First-principles data

## film of tetragonal TiAlN2 (001) [rock salt (100)] on hexagonal Ti2InN (10-10)
r²SCAN+rVV10 results
work of interfacial separation: 1.54 J m⁻²
minimum distance across the interface d_min: 2.18 Å
work function of TiAlN2 minus that of Ti2InN: -2.24 eV

## interface of β-Al1.25In0.25Ga0.5O3 with β-(Al0.25Ga0.75)2O3, pseudomorphic on β-(Al0.25Ga0.75)2O3(010)
a dielectric-dependent hybrid+SOC results
conduction band offset Ec(β-(Al0.25Ga0.75)2O3) − Ec(β-Al1.25In0.25Ga0.5O3): -0.252 eV
computed band gap of β-Al1.25In0.25Ga0.5O3: 6.02 eV
computed band gap of β-(Al0.25Ga0.75)2O3: 5.58 eV

## interface of ZnCdSe (50% Zn) with Hg0.5Cd0.5S0.625Se0.375, pseudomorphic on InP(001)
HSE06+SOC results
conduction band offset Ec(Hg0.5Cd0.5S0.625Se0.375) − Ec(Zn0.5Cd0.5Se): -0.831 eV
valence band offset Ev(Zn0.5Cd0.5Se) − Ev(Hg0.5Cd0.5S0.625Se0.375): -0.0537 eV
computed band gap of Zn0.5Cd0.5Se: 1.75 eV
computed band gap of Hg0.5Cd0.5S0.625Se0.375: 0.866 eV

## Ta electrode on Al2O3
r2SCAN results
remark: a learned potential made the glass
vacuum work function of the separated metal slab: 3.93 eV
unrelaxed Wad: 3.14 J m⁻²